We ran LC-ωPBE-D3(BJ)/SMD//B3LYP-D4 on the aqueous cleavage of the Si-F bond of Si(SiH3)3-F (a cluster model of silicon after a halogen's etch) by water (1 further explicit water, in pure water, an alternative to the lowest path found, associative path) (remark: this method missed its lab check) and found that its Gibbs free energy barrier at 25 °C (largest rise from the reactants or any preceding minimum) is 110.8 kJ mol⁻¹.

We ran rev-vdW-DF2 on Rh(C2H4)2Cp adsorbed on Rh(211) precovered with 7.3 CO per nm² (1.78 nm² cell) (remark: this method missed its lab check on clean surfaces) and found that its formation energy (against Rh(C2H4)2Cp(g)) is -1.56 eV and its change in adsorption energy relative to the clean surface (positive = weaker binding) is 1.41 eV.

We ran HSE06-D3(BJ)//r2SCAN+rVV10 with a ωB97M-V cluster correction on the etch step (*C)2(*CH)CH + Cl(g) → (*C)2(*CH)C• + HCl(g) (Cl• taking H) on diamond(100)-(2×1), with one H on each dimer atom (1.01 nm² cell) (remark: not checked against measurements; the gas has taken charge in one state, which semilocal DFT tends to put too low; without the halogen atom's spin-orbit coupling) and found that its adsorption energy before reaction (negative if bound) is -0.51 eV.

We ran optB86b-vdW on r2SCAN geometries on vacancy-mediated migration of Sb in Ta2C (P-3m1, trigonal) (occupying the Ta lattice site, associated with a missing Ta atom) (remark: the same calculation in r2SCAN missed its lab check) and found that its diffusion activation energy at constant vacancy concentration is 2.94 eV.

We ran PBEsol on randomly placed W atoms on Ru sites in Ru (P63/mmc) (12.0 per 100 lattice sites) and found that its r.m.s. atomic displacement √⟨u²⟩ relative to the lattice sites is 0.03 angstrom and its peak principal strain w.r.t. the perfect crystal of equal volume, any cell, error up to 2 percentage points is 0.2 %.

When gaseous GeF3(OH) (name: trifluoro(hydroxy)germane) is calculated with G0W0@ωB97X-D3(BJ)//ωB97X-D3(BJ), the binding energy of occupied level 1, counted from the highest, with levels of like energy grouped is 13.9 eV, the binding energy of occupied level 2, counted from the highest, with levels of like energy grouped is 14.7 eV, the binding energy of occupied level 3, counted from the highest, with levels of like energy grouped is 15.8 eV, the binding energy of occupied level 4, counted from the highest, with levels of like energy grouped is 16.3 eV, the binding energy of occupied level 5, counted from the highest, with levels of like energy grouped is 16.6 eV and the binding energy of occupied level 6, counted from the highest, with levels of like energy grouped is 17.8 eV.

We ran ωB97M-V//r2SCAN+rVV10 on the reaction Sc* + 3 F* + 2 Hacnac(g) → Sc vacancy + ScF(acnac)2(g) + 2 HF(g) (acnac = 4-iminopent-2-en-2-olate) at a top Sc atom (originally bonded to 5 F) on ScF3(100) at its fivefold site (1.62 nm² cell) (remark: r2SCAN+rVV10 missed its lab check on which materials etch; includes a rearrangement of the surface; the vacancy's form may be peculiar to r2SCAN+rVV10) and found that its energy change of the overall reaction per etched atom is 4.70 eV.

We ran ωB97M-V/SMD//B3LYP-D4 on the third intermediate along the aqueous HF2⁻ etching pathway of silicon nitride, modeled as Si-N bond cleavage in the Si(NHSiH3)F2-NHSiH3 cluster (3 further explicit waters, etchant at 1 mol/L, associative path; at this point: adduct) and found that its Wiberg bond index of the Si–N bond to the leaving group is 0.55 and its IAO partial charge of the leaving nitrogen atom is -0.98 e.

We ran ωB97M-V/SMD//B3LYP-D4 on the aqueous cleavage of the Si-Ge bond of Si(OH)2F-GeH3 (a cluster model of SiGe) by HF2⁻ (3 further explicit waters, etchant at 1 mol/L, associative path) (remark: this method missed its lab check) and found that its electronic energy of the post-reactive complex measured from the reactants at infinite separation is -181.0 kJ mol⁻¹.

When a defect pair of Mg replacing Hf and H at an interstitial site in HfZrO4 (Pc, monoclinic) (spin magnetic moments of 1 and 0 μB in charge states 0 and -1, respectively, metastable in charge state -1) is calculated with HSE06 (remark: one charge is never the lowest (negative U)), the acceptor level (0/-) above E_v is 0.96 eV and the acceptor level (0/-) below E_c is 4.65 eV.

When the band of the bend of OH bonded to two Hf (the 2nd highest in wavenumber of 4 such; 2 modes per cell) at the reacting site before the step O-H* + (O)2HfCl2* → (O)3HfCl* + HCl (earlier: HfCl4 binds at O-H and loses Cl as HCl, then the grafted group loses Cl as HCl to another O-H; one surface proton had also moved) on hydroxylated monoclinic HfO2(001), with 7.6 bridging OH per nm² (1.1 nm² cell) is calculated with PBEsol (remark: not checked against measurements), the IR intensity per cell from the dynamic dipole normal to the surface is 31 km/mol.

We ran harmonic transition-state theory on rev-vdW-DF2 on the reaction Mo(CH2CHCH2)Cp(CO)2* → MoCp(CO)2* + CH2CHCH2* on Mo(110) precovered with 9.1 CO per nm² (surface cell area 1.75 nm²) (remark: this method missed its lab check on clean surfaces' barriers; the barrier may be far too high, as the path may not begin at the reactant's lowest pose; may be too fast, as any rise to the separated fragments isn't counted) and found that its log10 k_fwd (s⁻¹) at 200 °C is 1.6, its log10 k_fwd (s⁻¹) at 300 °C is 3.7 and its log10 k_fwd (s⁻¹) at 400 °C is 5.2.

When one Xe atom in vitreous TiSi2O6 (at one cell's bottleneck, in a ring of 4 Ti, 4 Si and 8 O atoms, centred 1.75 Å from the nearest atom of the undisturbed glass, closest contact Xe to O 2.91 Å) is calculated with rev-vdW-DF2 on r2SCAN+rVV10 geometries (remark: not checked against measurements; a learned potential made the glass; bonds of the glass change), the overall permeation barrier along the optimal minimum-energy path (MEP) through the glass, referenced to the isolated gas species is 2.71 eV and the diffusion activation energy E_D (maximum along the most favourable pathway through the glass, measured from the most stable site) is 2.85 eV.

When a surface Zr atom (bonded to 6 O; 1.3 Å below the adsorbate-free surface's top heavy atom) beside intact adsorbed GaMe3 on surface-hydroxylated m-ZrO2(-111) (4.5 OH_br/nm²) (areal coverage of 0.75 per square nanometer) is calculated with r2SCAN on r2SCAN+rVV10 geometries (remark: a bond of the surface opens), the ground-state QTAIM charge of Zr is 2.65 e.

We ran LAK with a full core hole on r2SCAN geometries on an O atom (neighbours Ga at 1.82 Å (which has 4 O), Zn at 1.99 Å (4 O), In at 2.10 Å (5 O); 2.57 Å from the defect) at an O vacancy (charge +2; the missing O was bonded to 2 In and 1 Ga; nearest metals In at 1.4 Å, In at 2.5 Å, Zn at 2.9 Å, Ga at 3.0 Å and Zn at 3.3 Å) in amorphous In-Ga-Zn-O (In:Ga:Zn = 5:1:3) (convolved with a 1 eV broadening function, energies calibrated on the observed peak of ZnO) (remark: not checked against measurements; a learned potential made the glass; includes a lasting rearrangement of the glass) and found that its cross section at the 1st of 4 maxima in the O K-edge NEXAFS spectrum is 0.99 Mb, its oxygen K-edge photoabsorption cross section at peak 2 of 4 is 0.78 Mb, its O K-edge absorption cross section at the 3rd of 4 peaks is 0.52 Mb and its oxygen K-edge X-ray absorption cross section at peak 4 of 4 is 0.47 Mb.

We ran collision-limit rate theory on r2SCAN-D4//ωB97X-D3(BJ) on the gas-phase protolysis ZrHCl3 + H2 → ZrH2Cl2 + HCl (remark: the same calculation in ωB97M-V missed its lab check on rates; no saddle was found, and the real rate may be far lower) and found that its log10 rate constant (upper bound, cm3 molecule-1 s-1, 100 °C, high-P limit) is -37.4, its log10 rate constant (upper bound, cm3 molecule-1 s-1, 200 °C, high-P limit) is -31.1, its log10 rate constant (upper bound, cm3 molecule-1 s-1, 300 °C, high-P limit) is -27.0 and its log10 rate constant (upper bound, cm3 molecule-1 s-1, 400 °C, high-P limit) is -24.1.